{"formula": "cubic PbNb₃Zr₄", "sg": "#229", "xc": "r2SCAN", "mass per unit volume [g/cm³]": 8.34, "signed distance to the hull of all other phases (positive above) [meV/atom]": 171, "crystal binding energy relative to isolated atoms [eV atom⁻¹]": 5.55, "Fermi-level density of states [per eV per atom]": 1.14}
{"formula": "orthorhombic Pd₃K₄Cs₂C₆", "sg": "#20", "case": "temperature: 200", "xc": "r2SCAN", "lattice contribution to the thermal conductivity at 200 K, maximized over direction (Boltzmann equation, r2SCAN functional) [W m-1 K-1]": 3.73, "mean κ_lat at 200 K with no phonon–isotope scattering (r2SCAN phonon BTE) [W m-1 K-1]": 2.64, "r2SCAN BTE 4ph share of heat-carrying phonon scattering at T = 200 K [%]": 16.5, "phonon mean free path at which the normalized cumulative κL reaches 0.5 (BTE with r2SCAN, T = 200 K) [nm]": 9.8, "κL along a at 200 K (BTE, r2SCAN) [W m-1 K-1]": 3.73, "b-axis κl at T = 200 K obtained by solving the BTE with the r²SCAN functional [W m-1 K-1]": 3.60}
{"formula": "CuBTe2", "sg": "I-42d", "case": "carriers: holes", "xc": "PBEsol, with HSE06's band energies", "relative contribution of acoustic modes to the resistivity of holes, to the nearest 5% [%]": 20, "HSE06 valence-band density-of-states mass [m₀]": 0.38}
{"formula": "orthorhombic VCrMgF₆", "sg": "#31", "case": "temperature: 300", "xc": "Boltzmann equation in PET-OMat, on a structure that the potential relaxed and DFT didn't", "average lattice thermal conductivity at 300 K from the Boltzmann transport equation with a machine-learned potential [W m-1 K-1]": 5.24, "κph at 300 K along the most thermally conductive direction, from the BTE using a machine learning potential (MLP) [W m-1 K-1]": 9.26, "lattice thermal conductivity along the least conductive direction at 300 K (BTE, machine-learned potential) [W m-1 K-1]": 2.48, "ratio of largest to smallest principal lattice thermal conductivity at 300 K from the phonon Boltzmann equation with a machine-learnt potential": 3.73, "isotopically pure mean κL at 300 K (MLIP, BTE) [W m-1 K-1]": 5.25, "mean ratio of phonon linewidth to phonon frequency at 300 K from the Boltzmann equation with MLIP force constants [%]": 2.53}
{"formula": "CsRbCdSiSe4", "sg": "C2/c", "xc": "r2SCAN+rVV10", "net spin moment [μB/atom]": 0.00}
{"formula": "orthorhombic gallium selenide", "sg": "#58", "xc": "vdW-DF-cx", "computed bandgap energy [eV]": 0.93, "experiment": "GaSe (phase not stated): band gap = 2.0 eV (approximate value)"}
{"formula": "Ca2Cu3Zn14", "sg": "R-3m", "case": "(11-20) surface", "xc": "r2SCAN", "specific surface energy [J/m^2]": 1.11}
{"formula": "Ca3GeN3", "sg": "R-3", "xc": "r2SCAN with the gap of HSE06, with independent particles", "optical constant k of the film at 193 nm": 1.23, "n (film, λ = 193 nm)": 2.15}
{"formula": "rhombohedral scandium aluminate", "sg": "#161", "xc": "DD-r2SCANH", "DD-r2SCANH minimum direct gap minus fundamental gap [eV]": 0.16}
{"formula": "rhombohedral AgPrO₂", "sg": "#166", "xc": "r2SCAN+rVV10", "remark": "4f moments left out", "net spin moment [μB/atom]": 0.00}
{"formula": "tetragonal Cu₃Bi₄AgO₄Se₄", "sg": "#111", "xc": "r2SCAN+rVV10 with the gap of HSE06, with independent particles", "optical constant k of the film at 248 nm": 1.85, "n (film, λ = 248 nm)": 2.77}
{"formula": "trigonal Au₄Pd₂Cu₃Te₁₂", "sg": "#162", "xc": "vdW-DF-cx", "mean atomic volume [Å³ per atom]": 23.3}
{"formula": "rhombohedral InYTe₂", "sg": "#166", "xc": "HSE06, on the structure from r2SCAN+rVV10", "high-frequency dielectric constant (HSE06)": 9.99}
{"formula": "orthorhombic CdSiSe₂S", "sg": "#20", "xc": "r2SCAN", "bulk modulus [GPa]": 29}
{"formula": "Mg4FeO5", "sg": "I4/m", "xc": "r2SCAN+U", "bulk modulus [GPa]": 168, "experiment": "Mg0.8Fe0.2O (alloy, rock-salt, Fm-3m): bulk modulus = 158 GPa (300 K, isothermal, second-order Birch-Murnaghan fit, X-ray diffraction)"}
{"formula": "tetragonal V₃NbO₁₀", "sg": "#85", "xc": "r2SCAN+U", "bulk modulus [GPa]": 35}